Calculated properties

LAK on r2SCAN geometries gives an In atom (neighbours O at 2.04, 2.11, 2.16 and 2.51 Å; nearest metal Zn at 3.05 Å; 1.94 Å from the defect) with the most spin in its sphere at an O vacancy holding one H (charge 0; as H on metal; the missing O was bonded to 2 In and 1 Zn; nearest metals In at 1.8 Å, In at 1.9 Å, Zn at 2.2 Å, Zn at 2.5 Å and In at 3.5 Å) in amorphous InGaZnO4 of low density (5.24 g/cm³) (remark: not checked against measurements; a learned potential made the glass; the isotropic part lacks core polarization; this form is never the stable one in HSE06) an a_iso(¹¹⁵In) of 2721 MHz, a smallest-magnitude eigenvalue of the In-115 hyperfine matrix of 2638 MHz, a ¹¹⁵In hyperfine coupling tensor principal component (intermediate in magnitude) of 2643 MHz and an A_max(¹¹⁵In) (hyperfine principal value of largest magnitude) of 2882 MHz.